Calculated properties

[r2SCAN meta-GGA] Ba1 Ga2 Ge2 O8 [C2/c]: splitting of the top two valence bands = 0.00 eV
[r2SCAN meta-GGA] CsSn [P-43n]: splitting of the top two valence bands = 0.00 eV
[r²SCAN+rVV10] Mg(ClO4)2·4H2O [C2/m]: splitting of the top two valence bands = 0.05 eV
[r²SCAN+rVV10] Br6 Na1 Sr1 Y1 [P-31c]: splitting of the top two valence bands = 0.04 eV
[r2SCAN meta-GGA] Al4 Na14 O13 [P2_1/c]: splitting of the top two valence bands = 0.00 eV
[r²SCAN+rVV10] As1 Cl2 Cs5 Se4 [Amm2]: splitting of the top two valence bands = 0.03 eV
[r2SCAN meta-GGA] Al1 Cu1 Mg2 Se4 [I-42m]: splitting of the top two valence bands = 0.03 eV
[r2SCAN meta-GGA] Ac2 Br1 H2 P1 [P-3m1]: splitting of the top two valence bands = 0.34 eV